{"formula": "trigonal Hg4Mg8Te7SSe4", "sg": "P3m1", "xc": "PBEsol", "formation enthalpy [eV atom⁻¹]": -0.66}